When RaOs2O6 (P63/mcm) is calculated with r2SCAN, the calculated least direct gap is 1.04 eV. We ran HSEsol on ordered ZrBr₀.₅Cl₁.₅ (No. 62) and found that its volume is 24.3 Å³/atom. When GaCoZr (No. 62) is calculated with PBE, the formation energy is -0.54 eV/atom. When CsHSe (No. 129) is calculated with r2SCAN, the density is 3.98 g/cm³, the energy above competing phases is 21 meV/atom and the cohesive energy is 2.69 eV/atom. When B₇O₉F₃ (No. 1) (spin-unpolarized) is calculated with r²SCAN+rVV10, the density is 2.09 g/cm³ and the cohesive energy is 6.45 eV/atom. We ran r2SCAN on NiTiZr (No. 63) and found that its density is 6.66 g/cm³, its cohesive energy is 5.31 eV/atom and its states at Fermi level is 0.83 per eV per atom. When CuAs₂O₆ (No. 162) is calculated with PBEsol, the density is 5.78 g/cm³ and the states at Fermi level is 0.30 per eV per atom. We ran r2SCAN on ThHgF₆ (No. 11) and found that its formation energy is -3.38 eV/atom.